Simulation summary

GaInZnO4 in R3m, H dopant on an O site, ordered arrangement assumed, charge q = +1, O-site local environment: 1 × Ga, 3 × Zn | GGA-PBEsol | smallest eigenvalue of the on-site force-constant matrix of H: 2.1 eV/Å² | middle eigenvalue of the on-site force-constant matrix of H: 2.9 eV/Å² | maximum principal value of the onsite force-constant tensor Φ_ii of the hydrogen atom: 3.1 eV/Å²
monoclinic Ga2O3, H interstitial defect, charge state +1 | r²SCAN | smallest eigenvalue of the on-site force-constant matrix of H: 6.9 eV/Å² | middle eigenvalue of the on-site force-constant matrix of H: 7.2 eV/Å² | maximum principal value of the onsite force-constant tensor Φ_ii of the hydrogen atom: 11.0 eV/Å²
w-AlN, H interstitial defect, charge state -1 | GGA-PBEsol | smallest eigenvalue of the on-site force-constant matrix of H: 6.2 eV/Å² | middle eigenvalue of the on-site force-constant matrix of H: 9.6 eV/Å² | maximum principal value of the onsite force-constant tensor Φ_ii of the hydrogen atom: 9.6 eV/Å²
B1 MgO, H interstitial defect, charge state +1 | HSE | smallest eigenvalue of the on-site force-constant matrix of H: 4.4 eV/Å² | middle eigenvalue of the on-site force-constant matrix of H: 4.4 eV/Å² | maximum principal value of the onsite force-constant tensor Φ_ii of the hydrogen atom: 44.3 eV/Å²
3C-SiC in F-43m, H dopant on a C site, relaxed off-site H, interstitial–vacancy-like configuration, defect charge +1 | HSE (remark: from a small supercell, whose images affect the defect strongly) | smallest eigenvalue of the on-site force-constant matrix of H: 2.8 eV/Å² | middle eigenvalue of the on-site force-constant matrix of H: 3.5 eV/Å² | maximum principal value of the onsite force-constant tensor Φ_ii of the hydrogen atom: 7.4 eV/Å²
alpha-GaN, H interstitial defect, charge state -1 | HSE | smallest eigenvalue of the on-site force-constant matrix of H: 5.5 eV/Å² | middle eigenvalue of the on-site force-constant matrix of H: 7.6 eV/Å² | maximum principal value of the onsite force-constant tensor Φ_ii of the hydrogen atom: 7.6 eV/Å²
zincblende AlSb, H interstitial defect, charge state -1 | GGA-PBEsol | smallest eigenvalue of the on-site force-constant matrix of H: 1.6 eV/Å² | middle eigenvalue of the on-site force-constant matrix of H: 3.3 eV/Å² | maximum principal value of the onsite force-constant tensor Φ_ii of the hydrogen atom: 4.3 eV/Å²
B3 AlAs, H interstitial defect, charge state +1 | GGA-PBEsol (remark: rough, as an atom is too loosely held to be harmonic) | smallest eigenvalue of the on-site force-constant matrix of H: 0.2 eV/Å² | middle eigenvalue of the on-site force-constant matrix of H: 0.3 eV/Å² | maximum principal value of the onsite force-constant tensor Φ_ii of the hydrogen atom: 15.0 eV/Å²
C in Fd-3m, H on C's site, charge -1, 2 unpaired electrons, H relaxed off the site | HSE (remark: its small supercell probably lowers the symmetry; from a small supercell, whose images affect the defect strongly) | smallest eigenvalue of the on-site force-constant matrix of H: 6.3 eV/Å² | middle eigenvalue of the on-site force-constant matrix of H: 6.4 eV/Å² | maximum principal value of the onsite force-constant tensor Φ_ii of the hydrogen atom: 34.1 eV/Å²